formula, space group, case, theory, remark, result
"amorphous SiO2 with 4.1 OH per nm², carrying the product of O-H* + Ru(EtCp)(dmpd) → O-Ru(EtCp)* + Hdmpd", -, "reaction Ru(EtCp)* + H2 → RuH(EtCp)* + H* (with that H on an atom that held the fragment), 1.45 nm² cell, gas at 10 Pa", transition-state theory on ωB97M-V//r2SCAN+rVV10, "not checked against measurements; one patch of a glass that a learned potential made; the precursor's own reaction is doubtful; the product can fall back, so it assumes a further step that takes 1 s; the product is barely a minimum; the reference surface isn't in its lowest form; the reference surface relaxed to a lower form; the slab has a lower form", "log10(net TOF / s⁻¹) at 150 °C, without competing reactions -17.0; log10(net TOF / s⁻¹) at 250 °C, without competing reactions -15.8; log10(net TOF / s⁻¹) at 350 °C, without competing reactions -15.0; log10(net TOF / s⁻¹) at 450 °C, without competing reactions -14.4"
titanium trialuminide, I4/mmm, "silicon diffusing by the vacancy mechanism, occupying the Al lattice site, associated with a missing Al atom", r²SCAN, -, "Q_Bader(Si), lowest-energy state -1.87 e; local magnetic moment on Si in the most stable configuration 0.0 μB; defect relaxation volume in the ground state -6.5 Å^3; nearest silicon-aluminum separation in the lowest-energy state 2.66 Å; nearest silicon-titanium separation in the lowest-energy state 2.80 Å"
free pair of neutral iron and platinum atoms, -, "pair energy minus the sum of the isolated-atom energies, lowest state found", scalar-relativistic ωB97M-V, "not checked against measurements; lacks spin-orbit coupling, which matters here", energy relative to the separated atoms at R = 1 Å 145.8 eV; energy relative to the separated atoms at R = 1.1 Å 88.69 eV; energy relative to the separated atoms at R = 1.2 Å 54.38 eV; energy relative to the separated atoms at R = 1.3 Å 33.53 eV; energy relative to the separated atoms at R = 1.4 Å 20.56 eV; energy relative to the separated atoms at R = 1.5 Å 11.88 eV
the aqueous cleavage of the Si-O bond of Si(OH)3-OH by OH⁻, -, "3 further explicit waters, etchant at 1 mol/L, associative path", DLPNO-CCSD(T)/CBS//B3LYP-D4 plus ωB97M-V/SMD solvation, this method missed its lab check, "reactant-complex free energy at 25 °C, referenced to the free reactants -8.2 kJ mol⁻¹; ΔG‡(TS1) vs. separated reactants (Si–O formation, 25 °C) 43.3 kJ mol⁻¹; ΔG(INT) vs. separated reactants (adduct, 25 °C) 12.1 kJ mol⁻¹; Gibbs free energy of TS2 (Si–O bond cleavage) relative to the separated reactants at 25 °C 41.1 kJ mol⁻¹; relative Gibbs energy of the post-reaction complex (25 °C, separated reactants as zero) -12.0 kJ mol⁻¹"
t-phase HfO2 (P42/nmc) with 6.25% Mn (cation-site basis) and 3.12% compensating O vacancies (O-site basis), -, "stress-free, Hf30Mn2O62 SQS supercell, one configuration", r2SCAN+rVV10, "not checked against measurements; the tetragonal cell is distorted, and is tetragonal only on average", calculated electronic band gap (counting any defect levels) 2.99 eV
amorphous 4:1:1 indium-gallium-zinc oxide, -, "O atom (of a hydroxyl; neighbours Zn at 2.08 Å (which has 4 O), In at 2.17 Å (5 O), In at 2.31 Å (5 O); H at 1.009 Å; 1.01 Å from the defect) at interstitial H (charge +1; as a hydroxyl; nearest metals Zn at 2.4 Å, In at 2.5 Å, In at 2.6 Å, In at 2.7 Å and In at 2.7 Å)", LAK with a full core hole on r2SCAN geometries, such values missed their lab check; a learned potential made the glass, O K-edge absorption onset shift relative to the same atom without the defect 1.41 eV; shift in the center of gravity of the O K-edge absorption relative to the same atom without the defect 1.36 eV
m-zirconia, -, gold at an interstitial site, DD-RSH-CAM, this charge state isn't settled, d_NN(Au–O) at q = -2 2.23 Å; d_NN(Au–O) at q = -3 2.29 Å
gas-phase reaction InMe3(NCMe) → InMe3 + MeCN, -, NCMe: acetonitrile, a collision-limit estimate on ωB97M(2)//PBE0-D3(BJ), not checked against measurements, log₁₀ of the upper-bound high-pressure-limit rate coefficient in s⁻¹ at 200 °C 12.0; log₁₀ of the upper-bound high-pressure-limit rate coefficient in s⁻¹ at 300 °C 12.9